Simulation summary

When an In atom (bonded to 6 O at 2.09 to 2.29 Å) in amorphous multicomponent oxide with In, Ga and Zn cations in a mole ratio of 1:4:1 (defect-free, quenched sample 2) is calculated with r²SCAN with semicore states (remark: such values missed their lab check, which had only other elements; a learned potential made the glass), the quadrupole coupling C_Q of ¹¹⁵In is -192 MHz.
When substitutional gold on the silicon site in 4H-SiC (4H polytype, hexagonal (h) Si site, charge -1, 2 unpaired electrons) is calculated with r²SCAN, the distance from Au to C (the nearest C) is 2.12 Å and the distance from Au to C (the 2nd to 4th nearest C) is 2.14 Å.
When the ligand transfer Cl* + Zn(C2H5)2 → C2H5* + ZnCl(C2H5), which hands C2H5 to a top Hf atom (originally bonded to 4 O and 3 Cl) on Cl-terminated m-HfO2(-111) (9.2 Cl nm⁻²) (1.31 nm² cell) is calculated with rev-vdW-DF2//r²SCAN+rVV10 (remark: r2SCAN+rVV10 missed its lab check on barriers; a lower path may exist; includes the strain of a crowded layer; the products lie above the transition state; the saddle covers only part of the step), the activation barrier (from the adsorbed state) is 1.13 eV and the transition-state energy (relative to the separated reactants) is 0.67 eV.
When an isolated pair of neutral Ge and W atoms (lowest electronic state found, spin-unrestricted) is calculated with scalar-relativistic r²SCAN, the net number of unpaired spins (0.8 Å apart) is 0.00, the net number of unpaired spins (0.9 Å apart) is 0.00, the net number of unpaired spins (1 Å apart) is 0.00, the net number of unpaired spins (1.1 Å apart) is 2, the net number of unpaired spins (1.2 Å apart) is 2 and the net number of unpaired spins (1.4 Å apart) is 4.
When interstitial H in zinc-blende GaP [F-43m] (charge +1, no free-carrier scattering, 1e20 defects/cm³) is calculated with PBEsol (partly with r²SCAN force constants) + T-matrix and Boltzmann transport (remark: the same calculation in r2SCAN missed its lab check on dopants that give free carriers; the defect's scattering is probably a little low; rough, as an atom is too loosely held to be harmonic), the lattice thermal conductivity at 300 K (free paths limited by boundaries to 20 nm) is 6.38 W/(m K), the lattice thermal conductivity at 300 K (free paths limited by boundaries to 100 nm) is 12.7 W/(m K) and the lattice thermal conductivity at 300 K (free paths limited by boundaries to 1000 nm) is 19.8 W/(m K).
We ran HSE06 on r²SCAN+rVV10 geometries on B3-type GaN with cation-site occupancies of 33.3% Ca and 16.7% Ta (stress-free, one quasi-random Ga24Ca16Ta8N48 cell) (remark: not checked against measurements) and found that its energy relative to the wurtzite phase is 52.8 meV per formula unit.
We ran LAK ΔSCF on r²SCAN geometries on an O atom (bonded to 3 Hf at 2.04 to 2.27 Å; 3.5 Å into the amorphous HfO2 from the electrode's outer plane) in a stack of a-HfO2 with W(110) top and bottom electrodes (remark: atoms' shifts narrowly missed their lab check; one small model of the interface; the stack has a lower, rebuilt form; the shift's zero is unsure by a few tenths of an eV) and found that its core-level O 1s binding-energy shift (relative to the mean line 3 to 5.5 Å from the metal in the amorphous HfO2) is 0.17 eV.
We ran ωB97M-V/SMD//B3LYP-D4 with 12 explicit outer waters on the solution-phase equilibrium C2H7NO + [Pd(H2O)4]²⁺ ⇌ [Pd(C2H7NO)(H2O)2]²⁺ + 2 H2O (solvent: water) (ligand, in any protonation state: ethanolamine) (remark: this method missed its lab check; the method's mean absolute error on like measurements is 1.8 log units; a structure keeps a stray imaginary mode) and found that its log10 of the binding constant at 25 °C is 10.8 and its standard Gibbs energy of reaction at 25 °C is -61.7 kJ/mol.